Simulation summary

Calculations on the Cd_Al defect (site 1 of 3) in monoclinic ordered Ga0.25Al0.75Sb (space group Cc) (1 out of 12) with BLYP (remark: doubtful: it includes the strain energy of another functional's geometry) yield a ΔE_sub of 0.98 eV.
Calculations on the (100) facet of orthorhombic ordered Ga0.8Al0.2As (space group Imm2) (film 8.1 angstroms in thickness) with DFT-PBEsol yield a surface formation energy of 0.72 J/m2.
Calculations on monoclinic La4 N2 O3 (space group C2/m) with DFT-HSE06 yield a theoretical energy band gap of 2.71 eV.
Calculations on the In_Cr defect in B1 CrN (1 out of 16) with DFT-r2SCAN (remark: not the ground state) yield a D(E) averaged from about 0.4 eV below to about 0.4 eV above EF of 0.454 states/eV per atom, a degree of spin polarisation around EF of 70.44 % and a maximum spin magnetic moment on a single atom of 2.774 μ_B.
Calculations on the As_Sn defect in tetragonal Al1 La9 Sn2 (space group P4/mmm) (1 out of 4) with DFT-r2SCAN yield a D(E) averaged from about 0.4 eV below to about 0.4 eV above EF of 1.134 states/eV per atom.
With DFT-r2SCAN, we obtain for a neutral Tl interstitial in Li2TlBiCl6 (space group R-3) (30-atom cell) a total magnetization of the cell of 1 μ_B and a maximum spin magnetic moment on a single atom of 0.381 μ_B.
With r²SCAN+D4, we obtain for Li2O (space group P42/mnm) a theoretical lowest direct band-gap energy E_dir of 4.182 eV.
With DFT-r2SCAN, we obtain for a (100) surface slab of Al1 Mn1 (slab thickness of about 8 Å, indexed in the ordered cell, Al atoms nearest the surface replaced with Ga) a D(E) averaged from about 0.2 eV below to about 0.2 eV above EF of 0.508 states/eV per atom, a degree of spin polarisation around EF of -21.77 % and a maximum spin magnetic moment on a single atom of 3.706 μ_B.
Calculations on the (111) surface of K2IrBr6 (space group Fm-3m) (17.6 Å film) with HISS+SOC yield a WF of 6.42 eV.
With DFT-PBEsol, we obtain for the (110) facet of tetragonal Au2 Mg1 Mn1 (space group P4/mmm) (film 9.1 angstroms in thickness) a total magnetic moment per atom of 1.05 μB per atom.
With HSE03, we obtain for the (010) facet of monoclinic Al4 Ga1 P2 Sb3 (space group Cm) (film 6.2 angstroms in thickness) an E_vac − E_CBM of 4.87 eV.
With PET-MAD-S 1.6 (machine-learned potential), we obtain for tetragonal Hf1 Mg4 Sc6 Zr1 (space group I4/mmm) an isotropic aggregate VS of 2.571 km s⁻¹ and a θD from elastic constants of 297.5 K.
Calculations on a nanosheet of S4 Te1 Zr1 with TM yield an E_vac − E_VBM of 6.07 eV.
With SevenNet-0 (machine-learned potential), we obtain for hexagonal Hf1 Pt1 Zn1 (space group P-62m) a modulus of rigidity (Hill average) of 16.38 GPa, a modulus of elasticity (Hill average) of 47.43 GPa, a C11 of 195.8 GPa, a C12 of 171.5 GPa, a C13 of 143.4 GPa and a C33 of 142.3 GPa.
Calculations on a neutral Ge vacancy in Ca3RhGa3Ge2 (space group P-62m) (27-atom cell, from the pure elements) with DFT-r2SCAN yield a formation energy of 1.07 eV.
Calculations on the (100) surface of BaRuP (space group P4/nmm) (6.0 Å film) with PET-MAD-S 1.6 (machine-learned potential) yield a surface formation energy of 1.05 J/m2.
With HSEsol, we obtain for Sr3Al2Si2 (space group Immm) a D(E) averaged from about 0.2 eV below to about 0.2 eV above EF of 0.236 states/eV per atom.
With MACE-MPA-0 (machine-learned potential), we obtain for monoclinic Al6 Co1 Cu2 Ir5 (space group Pm) a formation enthalpy of -0.22 eV per atom.
With AK13, we obtain for ZnIn2VO6 (space group P1) a maximum spin magnetic moment on a single atom of 1.074 μ_B.
With DFT-r2SCAN, we obtain for the (100) facet of tetragonal Ga2 Ge1 Mg1 N4 (space group I-42m) (film 6.9 angstroms in thickness) a mean NN distance of 1.862 Å, an extent of the slab's atomic coordinates along the surface normal of 6.707 Å and a smallest interatomic separation of 1.791 Å.
With r²SCAN+SOC, we obtain for hexagonal Ga2 Ru1 Sc3 Zn3 (space group P-62m) a D(E) averaged from about 0.4 eV below to about 0.4 eV above EF of 0.732 states/eV per atom.
With DFT-r2SCAN, we obtain for a (10-10) film of FeCo4Pt (about 10 Å thick, with Ni for the outermost Co) a total magnetic moment per atom of 1.59 μB per atom.
Calculations on the (11-20) facet of rhombohedral Hf1 La2 Mg1 O6 (space group R-3) (film 5.7 angstroms in thickness) with DFT-HSE06 yield a theoretical energy band gap of 4.87 eV.
With optB88-vdW, we obtain for the V_O⁰ defect (site 1 of 6) in triclinic Cr1 In2 Mn1 O6 (space group P1) (cell size N_atoms = 30) a total magnetization of the cell of 21 μ_B and a maximum spin magnetic moment on a single atom of 4.072 μ_B.
Calculations on a (110) surface slab of In2 Pd3 Sb1 (slab thickness of about 12 Å, indexed in the ordered cell, In atoms nearest the surface replaced with Cd) with DFT-HSE06 yield a theoretical energy band gap of 0.00 eV.
Calculations on hexagonal Al3 Pt1 Sn2 Sr3 (space group P-62m) with DFT-PBEsol yield a theoretical energy band gap of 0.00 eV.
Calculations on tetragonal Al2 Mo1 Nb1 (space group P4mm) with HISS yield a cell volume per atom of 16.1 Å³/atom.
With TM, we obtain for the V_Ir⁰ defect (site 3 of 3) in tetragonal Ir5 Mg1 Mo4 (space group P4/mmm) (cell size N_atoms = 40) a D(E) averaged from about 0.4 eV below to about 0.4 eV above EF of 0.674 states/eV per atom.
With DFT (LDA), we obtain for the (10-10) facet of trigonal Ba3 Mn1 O6 Sb2 (space group P-3m1) (film 15.0 angstroms in thickness) a WF of 2.89 eV.
With PET-OMat-S (machine-learned potential), we obtain for tetragonal Al1 Mg1 Pt2 (space group P4/mmm) a min. optical phonon freq. at Γ (imag. as negative) of 70.78 cm^-1.
Calculations on the P_C defect in Ti3AlC2 MAX phase (1 out of 16) with DFT-r2SCAN yield a cell length a of 3.095 Å, a cell parameter along the c axis of 18.66 Å, a mean distance between the dopant and its 6 nearest neighbours of 2.288 Å and a per-atom volume change ΔV/V0 of 1.859 %.
Calculations on tetragonal Cr1 Na2 O4 (space group I-42m) with DFT-PBEsol yield a C33 of 31.18 GPa, a C44 of 7.31 GPa, an isotropic Poisson ratio (VRH) of 0.377, a longitudinal sound velocity vl (polycrystalline) of 4.132 km s⁻¹, an isotropic aggregate VS of 1.836 km s⁻¹ and a θD from elastic constants of 237.2 K.